formula; case; theory; remark; ²H NMR quadrupolar coupling parameter C_Q [MHz]; quadrupolar asymmetry
am-InGaZnO4; "H atom (of a hydroxyl; nearest O at 0.982 and 1.81 Å; its O has Ga at 1.91 Å (which has 5 O), In at 2.27 Å (6 O), In at 2.57 Å (6 O)) at interstitial H (charge +1; as a hydroxyl; nearest metals Ga at 2.4 Å, In at 2.5 Å, In at 2.7 Å, In at 2.9 Å and In at 3.0 Å)"; HSE06 on r²SCAN geometries; "such values missed their lab check, which had only other elements; a learned potential made the glass"; 0.243; 0.08
am-Ga2O3; "H atom (of a hydroxyl; nearest O at 0.983 and 1.92 Å; its O has Ga at 1.88 Å (which has 4 O), Ga at 1.99 Å (5 O)) at interstitial H (charge +1; as a hydroxyl; nearest metals Ga at 2.4 Å, Ga at 2.5 Å, Ga at 2.7 Å, Ga at 3.1 Å and Ga at 3.3 Å)"; DFT-r2SCAN; "such values missed their lab check, which had only other elements; a learned potential made the glass; includes a lasting rearrangement of the glass"; 0.237; 0.10